First-principles data

cubic Ni₂₁InB₂₀ in #221; DFT-r2SCAN; imaginary dielectric function ε_2 (interband only) at 0.5 eV: 63; imaginary dielectric function ε_2 (interband only) at 0.75 eV: 27; imaginary dielectric function ε_2 (interband only) at 1 eV: 25; imaginary dielectric function ε_2 (interband only) at 1.25 eV: 24; imaginary dielectric function ε_2 (interband only) at 1.5 eV: 23; imaginary dielectric function ε_2 (interband only) at 2 eV: 14
β-Cu2V2O7 in C2/c; DFT-r2SCAN; bulk/shear modulus ratio: 2.64; longitudinal acoustic velocity: 5.58 km s⁻¹; transverse elastic wave velocity v_t: 2.80 km s⁻¹; mean sound velocity v_m: 3.14 km s⁻¹; Θ_D: 394 K; lower limit of lattice thermal conductivity: 1.1 W/m·K
rhombohedral AgIn₄SnS₈ in #160; DFT-r2SCAN; Ag-4d N(E_F) per eV per Ag atom: 0.032; In-5s N(E_F) per eV per In atom: 0.054; In-5p N(E_F) per eV per In atom: 0.033; Sn-5s N(E_F) per eV per Sn atom: 0.72; Sn-5p N(E_F) per eV per Sn atom: 0.061; S-3p N(E_F) per eV per S atom: 0.16
tetragonal V₃MoCr₂ in #123; DFT-r2SCAN; average partial charge on vanadium by Bader partitioning: 0.51 e; average partial charge on molybdenum by Bader partitioning: -0.73 e; average partial charge on chromium by Bader partitioning: -0.40 e
monoclinic C₈H₇Co₂O₆P in #9; r2SCAN+rVV10; net spin moment: 0.00 μB/atom
orthorhombic Lu₃BC₃ in #63; DFT-r2SCAN; Drude plasma frequency: 2.08 eV; square root of the mean-square Fermi velocity: 4.64 ×10⁵ m/s; bulk resistivity × electron mean free path: 54.3 ×10⁻¹⁶ Ω m²; minimum unscreened plasma frequency: 2.04 eV; plasma frequency along the direction where it is highest: 2.12 eV; best-axis ρλ: 53.1 ×10⁻¹⁶ Ω m²
Tb6Ni2Sn in Immm; DFT-r2SCAN; ⟨V_Bader⟩(Tb): 23.3 Å3; ⟨V_Bader⟩(Ni): 24.4 Å3; ⟨V_Bader⟩(Sn): 41.5 Å3
triclinic Ag₇NbS₆ in #1; DFT-r2SCAN; energy offset between the first and second valence bands: 0.25 eV
Rb5AgO2(CO3) in Pmm2; r2SCAN+rVV10; electron effective mass for density of states calculations: 2.0 m₀; effective DOS N_c (T = 300 K): 7.1e+19 cm⁻³; energy distance from the lowest conduction band to the next: 1.11 eV; effective mass (holes): 2.2 m₀; valence band DOS mass: 4.7 m₀; valence band effective density of states N_v at room temperature: 2.5e+20 cm⁻³
triclinic C₆H₇N₅O₄S in #2; r2SCAN+rVV10; C45: 9.4 GPa; C46: 7.5 GPa; C56: 4.5 GPa
tetragonal Mg₃MnAu₁₂ in #123; DFT-r2SCAN; net spin moment: 0.00 μB/atom
Rh2CrSn in P4/mmm; DFT-r2SCAN; Drude plasma frequency: 3.68 eV; square root of the mean-square Fermi velocity: 3.75 ×10⁵ m/s; bulk resistivity × electron mean free path: 14.5 ×10⁻¹⁶ Ω m²; minimum unscreened plasma frequency: 3.68 eV; plasma frequency along the direction where it is highest: 3.70 eV; best-axis ρλ: 13.7 ×10⁻¹⁶ Ω m²
FeIr3Al4 in I4/mmm; DFT-r2SCAN; maximum ρλ over the transport axes: 17.3 ×10⁻¹⁶ Ω m²
tetragonal SnVO₄ in #109; GW (G₀W₀@r2SCAN); computed energy band gap: 1.48 eV
tetragonal SrPdZnGa₂ in #119; DFT-r2SCAN; maximum ρλ over the transport axes: 13.6 ×10⁻¹⁶ Ω m²
hexagonal TlScSe₂ in #194; r2SCAN+rVV10; ⟨V_Bader⟩(Tl): 28.8 Å3; ⟨V_Bader⟩(Sc): 10.8 Å3; ⟨V_Bader⟩(Se): 31.3 Å3
monoclinic Ba₅CmO₆ in #12; DFT-r2SCAN; O 2p electron count per atom (filled states): 5.2; band center ε_2p − E_F of occupied O states: -4.24 eV
Ba3Mg in Cmcm; DFT-r2SCAN; ⟨V_Bader⟩(Ba): 47.5 Å3; ⟨V_Bader⟩(Mg): 67.5 Å3
monoclinic Be₂Ge₂AsP₃ in #5; DFT-r2SCAN; hole eff. mass (20° from a): 0.22 m₀; hole effective mass along [010]: 0.37 m₀; hole effective mass at 20° from the c* axis: 0.89 m₀
monoclinic C₆H₁₆Cl₆HfN₂S₂ in #14; r2SCAN+rVV10; electron effective mass for density of states calculations: 4.0 m₀; effective DOS N_c (T = 300 K): 2e+20 cm⁻³; energy distance from the lowest conduction band to the next: 0.00 eV; effective mass (holes): 9.9 m₀; valence band DOS mass: 9.1 m₀; valence band effective density of states N_v at room temperature: 6.9e+20 cm⁻³
rhombohedral MnO₂ in #166; r2SCAN+U+rVV10; electron eff. mass (ab plane): 0.82 m₀; m_e*[001]: 1.4 m₀
TlBiCl4 in C2/c; r2SCAN+rVV10; electron effective mass for density of states calculations: 2.6 m₀; effective DOS N_c (T = 300 K): 1e+20 cm⁻³; energy distance from the lowest conduction band to the next: 0.03 eV; effective mass (holes): 1.8 m₀; valence band DOS mass: 2.3 m₀; valence band effective density of states N_v at room temperature: 9e+19 cm⁻³
monoclinic Ca₂Rh₂Zn in #15; DFT-r2SCAN; Re(ε) at 633 nm: -0.16; imaginary part of the relative permittivity at 633 nm: 17
TmMo6Se8 in R-3; DFT-r2SCAN; L* (CIELAB colour): 73; a*: 1; CIE 1976 b* coordinate: 3; CIE 1976 a,b chroma: 3